harmonic transition-state theory on r2SCAN+rVV10//rev-vdW-DF2 run on ZnCl₂(ads) → ZnCl(ads) + Cl(ads) on the Ir(111) surface (remark: the same calculation in rev-vdW-DF2 missed its lab check on barriers) finished: log₁₀ of the forward rate constant kf (s⁻¹) at 200 °C = 10.6, log₁₀ of the forward rate constant kf (s⁻¹) at 300 °C = 11.1, log₁₀ of the forward rate constant kf (s⁻¹) at 400 °C = 11.4, log10 of the reverse reaction rate per site in s⁻¹ at unit coverages and 300 °C = 9.6, log10 of the reactive sticking probability at 300 °C = 0.0
harmonic transition-state theory on RPBE//rev-vdW-DF2 run on SiCl₃N(CH₃)₂* → N(CH₃)₂* + SiCl₃* on Si-terminated TaSi₂(101̄2) (remark: the reactant is unbound in this method, so this means little) finished: log₁₀ of the forward rate constant kf (s⁻¹) at 200 °C = -4.8, log₁₀ of the forward rate constant kf (s⁻¹) at 300 °C = -1.8, log₁₀ of the forward rate constant kf (s⁻¹) at 400 °C = 0.3
harmonic transition-state theory on rev-vdW-DF2 run on the reaction CH3N(CH)CH* → CH3NCH* + CH* on Ni(111) (remark: this method missed its lab check on barriers) finished: log₁₀ of the forward rate constant kf (s⁻¹) at 200 °C = 6.4, log₁₀ of the forward rate constant kf (s⁻¹) at 300 °C = 7.5, log₁₀ of the forward rate constant kf (s⁻¹) at 400 °C = 8.3, log10 of the reverse reaction rate per site in s⁻¹ at unit coverages and 300 °C = 2.9
harmonic transition-state theory on rev-vdW-DF2 run on elementary step Mo(NH₃)F* → Mo(NH₂)F* + H* on β-Mo₂N(001) (Mo/N termination) (remark: this method missed its lab check on barriers) finished: log₁₀ of the forward rate constant kf (s⁻¹) at 200 °C = 6.9, log₁₀ of the forward rate constant kf (s⁻¹) at 300 °C = 7.7, log₁₀ of the forward rate constant kf (s⁻¹) at 400 °C = 8.3, log10 of the reverse reaction rate per site in s⁻¹ at unit coverages and 300 °C = -2.2
harmonic transition-state theory on RPBE//rev-vdW-DF2 run on the reaction ring-C6* → chain-C6* on Mo(321), chain-C6: a chain of bare carbon atoms, ring-C6: a ring of bare carbon atoms finished: log₁₀ of the forward rate constant kf (s⁻¹) at 200 °C = 8.8, log₁₀ of the forward rate constant kf (s⁻¹) at 300 °C = 9.5, log₁₀ of the forward rate constant kf (s⁻¹) at 400 °C = 10.1, lg(k_rev/s⁻¹) at 300 °C = -4.7
harmonic transition-state theory on rev-vdW-DF2 run on PH₃* → PH₂* + H* step on the Si-terminated IrSi(011) slab (axes b < a < c) (remark: this method missed its lab check on barriers; the saddle has no imaginary mode on a rigid slab) finished: log₁₀ of the forward rate constant kf (s⁻¹) at 200 °C = 10.1, log₁₀ of the forward rate constant kf (s⁻¹) at 300 °C = 10.5, log₁₀ of the forward rate constant kf (s⁻¹) at 400 °C = 10.8, log10 of the reverse reaction rate per site in s⁻¹ at unit coverages and 300 °C = 5.0, log10 of the reactive sticking probability at 300 °C = 0.0
harmonic transition-state theory on rev-vdW-DF2 run on the reaction NiH(tmeda)Cl* + H* → Ni(tmeda)Cl* + H2* on Al/Ni-terminated NiAl(110), tmeda: tetramethylethylenediamine (remark: this method missed its lab check on barriers; only an estimate, as no saddle converged; further bonds break past the saddle) finished: log10 of the forward rate coefficient in s⁻¹ per surface site at 200 °C, for unit coverages of the reactants = 3.0, log10 of the forward rate coefficient in s⁻¹ per surface site at 300 °C, for unit coverages of the reactants = 5.0, log10 of the forward rate coefficient in s⁻¹ per surface site at 400 °C, for unit coverages of the reactants = 6.4, log10 of the reverse reaction rate per site in s⁻¹ at unit coverages and 300 °C = 8.2
harmonic transition-state theory on optB88-vdW//rev-vdW-DF2 run on CCHCH₂CCCH₂CH₂CO(ads) → CCHCHCCCH₂CH₂CO(ads) + H(ads) on the Ru(0001) surface (remark: the same calculation in rev-vdW-DF2 missed its lab check on barriers) finished: log₁₀ of the forward rate constant kf (s⁻¹) at 200 °C = 6.9, log₁₀ of the forward rate constant kf (s⁻¹) at 300 °C = 8.1, log₁₀ of the forward rate constant kf (s⁻¹) at 400 °C = 8.9, log10 of the reverse reaction rate per site in s⁻¹ at unit coverages and 300 °C = 6.1
harmonic transition-state theory on optB88-vdW//rev-vdW-DF2 run on elementary step C₂H₄* → CH₂CH* + H* on the Si-terminated (011) surface of MnP-type RhSi (axes b < a < c) (remark: the same calculation in rev-vdW-DF2 missed its lab check on barriers) finished: log₁₀ of the forward rate constant kf (s⁻¹) at 200 °C = 3.5, log₁₀ of the forward rate constant kf (s⁻¹) at 300 °C = 5.1, log₁₀ of the forward rate constant kf (s⁻¹) at 400 °C = 6.3, log10 of the reverse reaction rate per site in s⁻¹ at unit coverages and 300 °C = 6.0, log10 of the reactive sticking probability at 300 °C = -2.9
harmonic transition-state theory on rev-vdW-DF2 run on AlHCl(a) → AlCl(a) + H(a) on IrAl(110)-Al/Ir (remark: this method missed its lab check on barriers; a bond is so stretched that an adsorbate may be little more than its pieces) finished: log₁₀ of the forward rate constant kf (s⁻¹) at 200 °C = 12.2, log₁₀ of the forward rate constant kf (s⁻¹) at 300 °C = 12.4, log₁₀ of the forward rate constant kf (s⁻¹) at 400 °C = 12.5
harmonic transition-state theory on rev-vdW-DF2 run on SiH₃Cl(a) → SiH₃(a) + Cl(a) on Ti₅Si₃(0001)-Si/Ti (remark: this method missed its lab check on barriers; the program warned about an electronic state; an earlier saddle may be higher; it probably has a faster way to split; no saddle, and the path may rise further) finished: log₁₀ of the forward rate constant kf (s⁻¹) at 200 °C = 12.6, log₁₀ of the forward rate constant kf (s⁻¹) at 300 °C = 12.6, log₁₀ of the forward rate constant kf (s⁻¹) at 400 °C = 12.7, log10 of the reverse reaction rate per site in s⁻¹ at unit coverages and 300 °C = -0.4, log10 of the reactive sticking probability at 300 °C = 0.0
harmonic transition-state theory on rev-vdW-DF2 run on CH₃C(CH₂)OH(ads) → CH₃C(CH)OH(ads) + H(ads) on the Rh(111) surface (remark: this method missed its lab check on barriers) finished: log₁₀ of the forward rate constant kf (s⁻¹) at 200 °C = 10.2, log₁₀ of the forward rate constant kf (s⁻¹) at 300 °C = 10.8, log₁₀ of the forward rate constant kf (s⁻¹) at 400 °C = 11.1, log10 of the reverse reaction rate per site in s⁻¹ at unit coverages and 300 °C = 8.1, log10 of the reactive sticking probability at 300 °C = 0.0
harmonic transition-state theory on RPBE//rev-vdW-DF2 run on surface reaction AlH(CH₃)₂* + Ti(CH₃)Cl₃* → AlH(CH₃)₂Cl* + Ti(CH₃)Cl₂* on the Al-terminated γ-TiAl(110) surface finished: log10 of the forward rate coefficient in s⁻¹ per surface site at 200 °C, for unit coverages of the reactants = 2.5, log10 of the forward rate coefficient in s⁻¹ per surface site at 300 °C, for unit coverages of the reactants = 4.4, log10 of the forward rate coefficient in s⁻¹ per surface site at 400 °C, for unit coverages of the reactants = 5.7
harmonic transition-state theory on r2SCAN+rVV10//rev-vdW-DF2 run on the reaction CH3CHCHC* → CH2CHCHC* + H* on Al-terminated θ-CuAl2(001) (remark: the same calculation in rev-vdW-DF2 missed its lab check on barriers) finished: log₁₀ of the forward rate constant kf (s⁻¹) at 200 °C = 0.2, log₁₀ of the forward rate constant kf (s⁻¹) at 300 °C = 2.5, log₁₀ of the forward rate constant kf (s⁻¹) at 400 °C = 4.1, log10 of the reverse reaction rate per site in s⁻¹ at unit coverages and 300 °C = 4.5
harmonic transition-state theory on r2SCAN+rVV10//rev-vdW-DF2 run on AlI* + H* → Al* + HI* on the Al-terminated Al₃Ta(110) surface (remark: the same calculation in rev-vdW-DF2 missed its lab check on barriers; the surface itself rearranges; probably too high; only an estimate, as no saddle converged) finished: log10 of the forward rate coefficient in s⁻¹ per surface site at 200 °C, for unit coverages of the reactants = 2.2, log10 of the forward rate coefficient in s⁻¹ per surface site at 300 °C, for unit coverages of the reactants = 4.4, log10 of the forward rate coefficient in s⁻¹ per surface site at 400 °C, for unit coverages of the reactants = 6.0
harmonic transition-state theory on optB88-vdW//rev-vdW-DF2 run on the reaction SiClI* → SiI* + Cl* on Si-terminated C54-TiSi2(111) (remark: the same calculation in rev-vdW-DF2 missed its lab check on barriers; no saddle was found on the path) finished: log₁₀ of the forward rate constant kf (s⁻¹) at 200 °C = 7.3, log₁₀ of the forward rate constant kf (s⁻¹) at 300 °C = 8.4, log₁₀ of the forward rate constant kf (s⁻¹) at 400 °C = 9.2, log10 of the reverse reaction rate per site in s⁻¹ at unit coverages and 300 °C = 10.1
harmonic transition-state theory on r2SCAN+rVV10//rev-vdW-DF2 run on reaction Ru(Me-amd)2* → Ru(Me-amd)* + Me-amd* on Ru/Si-terminated CsCl-type RuSi(110), Me-amd: N,N'-dimethylacetamidinate (remark: the same calculation in rev-vdW-DF2 missed its lab check on barriers; the barrier may be far too high, as the path may not begin at the reactant's lowest pose) finished: log₁₀ of the forward rate constant kf (s⁻¹) at 200 °C = 2.0, log₁₀ of the forward rate constant kf (s⁻¹) at 300 °C = 4.2, log₁₀ of the forward rate constant kf (s⁻¹) at 400 °C = 5.7, log10 of the reverse reaction rate per site in s⁻¹ at unit coverages and 300 °C = 8.3
harmonic transition-state theory on RPBE//rev-vdW-DF2 run on reaction Mo(C6H6)* → Mo* + C6H6* on Si-terminated hexagonal MoSi2(10-11) (remark: the saddle has no imaginary mode on a rigid slab; a much lower path may exist; DFT didn't follow the whole path) finished: log₁₀ of the forward rate constant kf (s⁻¹) at 200 °C = -17.0, log₁₀ of the forward rate constant kf (s⁻¹) at 300 °C = -11.8, log₁₀ of the forward rate constant kf (s⁻¹) at 400 °C = -8.2, log10 of the reverse reaction rate per site in s⁻¹ at unit coverages and 300 °C = 0.7
harmonic transition-state theory on RPBE//rev-vdW-DF2 run on surface decomposition of SiFI₂* to SiI₂* + F* on the Si termination of CoSi₂(111) finished: log₁₀ of the forward rate constant kf (s⁻¹) at 200 °C = 7.6, log₁₀ of the forward rate constant kf (s⁻¹) at 300 °C = 8.5, log₁₀ of the forward rate constant kf (s⁻¹) at 400 °C = 9.1, log10 of the reverse reaction rate per site in s⁻¹ at unit coverages and 300 °C = 9.5
harmonic transition-state theory on RPBE//rev-vdW-DF2 run on Al(CH₃)(ad) + H(ad) → Al(ad) + CH₄(ad) on Al/Rh-terminated RhAl(110) finished: log10 of the forward rate coefficient in s⁻¹ per surface site at 200 °C, for unit coverages of the reactants = -8.1, log10 of the forward rate coefficient in s⁻¹ per surface site at 300 °C, for unit coverages of the reactants = -4.5, log10 of the forward rate coefficient in s⁻¹ per surface site at 400 °C, for unit coverages of the reactants = -1.9, log10 of the reverse reaction rate per site in s⁻¹ at unit coverages and 300 °C = 1.0
harmonic transition-state theory on r2SCAN+rVV10//rev-vdW-DF2 run on reaction Ta(N(CH3)2)5(NH)* → Ta(N(CH3)2)4(NH)* + N(CH3)2* on N-terminated ε-TaN(10-11) (remark: the same calculation in rev-vdW-DF2 missed its lab check on barriers) finished: log₁₀ of the forward rate constant kf (s⁻¹) at 200 °C = 6.1, log₁₀ of the forward rate constant kf (s⁻¹) at 300 °C = 7.3, log₁₀ of the forward rate constant kf (s⁻¹) at 400 °C = 8.2, log10 of the reverse reaction rate per site in s⁻¹ at unit coverages and 300 °C = -20.4
harmonic transition-state theory on r2SCAN+rVV10//rev-vdW-DF2 run on reaction Sc(CH3NC(CH3)NCH2)Cp2* → ScCp2* + CH3NC(CH3)NCH2* on Al/Sc-terminated Al3Sc(111) (remark: the same calculation in rev-vdW-DF2 missed its lab check on barriers; the barrier may be far too high, as the path may not begin at the reactant's lowest pose) finished: log₁₀ of the forward rate constant kf (s⁻¹) at 200 °C = 6.4, log₁₀ of the forward rate constant kf (s⁻¹) at 300 °C = 7.2, log₁₀ of the forward rate constant kf (s⁻¹) at 400 °C = 7.8, log10 of the reverse reaction rate per site in s⁻¹ at unit coverages and 300 °C = 2.9
harmonic transition-state theory on RPBE//rev-vdW-DF2 run on surface step Co(CH₂CHCH₂)* + O* → Co* + CH₂CHCH₂O* on the Co(0001) surface (remark: the saddle is only one stage's, and another may be higher; DFT didn't follow the whole path) finished: log10 of the forward rate coefficient in s⁻¹ per surface site at 200 °C, for unit coverages of the reactants = -4.9, log10 of the forward rate coefficient in s⁻¹ per surface site at 300 °C, for unit coverages of the reactants = -1.8, log10 of the forward rate coefficient in s⁻¹ per surface site at 400 °C, for unit coverages of the reactants = 0.4, log10 of the reverse reaction rate per site in s⁻¹ at unit coverages and 300 °C = 4.9
harmonic transition-state theory on RPBE//rev-vdW-DF2 run on TiSi(210) surface step from Si₂H₆* + Cl* to SiH₃SiH₂* + HCl* (reaction on the Si-terminated slab, bulk cell b < c < a) (remark: an adsorbate has partly split; the barrier may be too low, as DFT didn't follow the whole path; the barrier may be far too high, as the path may not begin at the reactant's lowest pose) finished: log10 of the forward rate coefficient in s⁻¹ per surface site at 200 °C, for unit coverages of the reactants = -6.8, log10 of the forward rate coefficient in s⁻¹ per surface site at 300 °C, for unit coverages of the reactants = -3.2, log10 of the forward rate coefficient in s⁻¹ per surface site at 400 °C, for unit coverages of the reactants = -0.6
harmonic transition-state theory on rev-vdW-DF2 run on reaction acac* → CH3C(O)CHC(CH2)O* + H* on Ni/Si-terminated NiSi(010) (axes b < a < c), acac: acetylacetonate (remark: this method missed its lab check on barriers) finished: log₁₀ of the forward rate constant kf (s⁻¹) at 200 °C = 2.6, log₁₀ of the forward rate constant kf (s⁻¹) at 300 °C = 4.3, log₁₀ of the forward rate constant kf (s⁻¹) at 400 °C = 5.6, log10 of the reverse reaction rate per site in s⁻¹ at unit coverages and 300 °C = 3.8
harmonic transition-state theory on r2SCAN+rVV10//rev-vdW-DF2 run on the reaction WCp2* → W(Cp)* + (Cp)* on W(110) (remark: the same calculation in rev-vdW-DF2 missed its lab check on barriers) finished: log₁₀ of the forward rate constant kf (s⁻¹) at 200 °C = 1.9, log₁₀ of the forward rate constant kf (s⁻¹) at 300 °C = 3.9, log₁₀ of the forward rate constant kf (s⁻¹) at 400 °C = 5.3, log10 of the reverse reaction rate per site in s⁻¹ at unit coverages and 300 °C = 4.0
harmonic transition-state theory on optB88-vdW//rev-vdW-DF2 run on the reaction Ni(tmeda)Cl2* → Ni(CH3N(CH3)CH2CHN(CH3)CH3)Cl2* + H* on Ni-terminated δ-Ni2Si(100) (axes b < a < c), tmeda: tetramethylethylenediamine (remark: the same calculation in rev-vdW-DF2 missed its lab check on barriers) finished: log₁₀ of the forward rate constant kf (s⁻¹) at 200 °C = 7.2, log₁₀ of the forward rate constant kf (s⁻¹) at 300 °C = 8.5, log₁₀ of the forward rate constant kf (s⁻¹) at 400 °C = 9.5, log10 of the reverse reaction rate per site in s⁻¹ at unit coverages and 300 °C = 0.7, log10 of the reactive sticking probability at 300 °C = 0.0
harmonic transition-state theory on r2SCAN+rVV10//rev-vdW-DF2 run on the reaction SiCl2I* → SiCl2* + I* on Si-terminated Mo3Si(110) (remark: the same calculation in rev-vdW-DF2 missed its lab check on barriers) finished: log₁₀ of the forward rate constant kf (s⁻¹) at 200 °C = 11.7, log₁₀ of the forward rate constant kf (s⁻¹) at 300 °C = 11.9, log₁₀ of the forward rate constant kf (s⁻¹) at 400 °C = 12.0, log10 of the reverse reaction rate per site in s⁻¹ at unit coverages and 300 °C = 11.4
harmonic transition-state theory on optB88-vdW//rev-vdW-DF2 run on elementary step CHCHCCHCHO* + O* → CHCHCCHCO* + OH* on Cu(111) (remark: the same calculation in rev-vdW-DF2 missed its lab check on barriers) finished: log10 of the forward rate coefficient in s⁻¹ per surface site at 200 °C, for unit coverages of the reactants = 2.1, log10 of the forward rate coefficient in s⁻¹ per surface site at 300 °C, for unit coverages of the reactants = 4.0, log10 of the forward rate coefficient in s⁻¹ per surface site at 400 °C, for unit coverages of the reactants = 5.4, log10 of the reverse reaction rate per site in s⁻¹ at unit coverages and 300 °C = 2.7